monoclinic ZrO2, titanium substituting for zirconium (Ti(Zr)), charge state -1, total spin 1/2, approximate point group C1 by PBEsol on HSE06 geometries → sum of O atomic spin populations 0.11 electrons, sum of Ti atomic spin populations 0.79 electrons, sum of Zr atomic spin populations 0.10 electrons